Ni substituted for one Si atom in the top plane of the Si-terminated C49-TiSi₂(021) surface, a < c < b axis convention, Ni leaves the site on relaxation | r²SCAN+rVV10 on rescaled rev-vdW-DF2 geometries (remark: the same calculation in rev-vdW-DF2 missed its lab check on pure metals; the real surface would probably be partly covered by its own adatoms; reference state: not fully relaxed) | segregation energy (from the like site 5.4 Å deep, negative if this site is favored): 0.12 eV
Mo (Im3̄m), Cr substituting for Mo at the (112) coherent twin boundary | PBEsol on r²SCAN geometries (remark: not checked against measurements; the guest's magnetic state differs between sites; this method finds another magnetic state) | segregation energy (on the lowest site near the fault, negative if bound): -0.054 eV
Ge (P6₃/mmc), substitutional N on the Ge site at the I3 (T2) (0001) stacking fault, q = +1 | PBEsol on rescaled r²SCAN geometries (VASP) (remark: not checked against measurements; the charge may not stay on the guest) | segregation energy (on the site nearest the fault plane, negative if bound): -0.009 eV | segregation energy (on the site near the fault that is lowest in r2SCAN, but not in this method, negative if bound): -0.002 eV
Ag (Fm3̄m), boron interstitial at a coherent twin boundary (CTB) lying on (111) | RPBE on rescaled r²SCAN geometries (VASP) (remark: not checked against measurements) | segregation energy (on the lowest site in the fault, negative if bound): -0.043 eV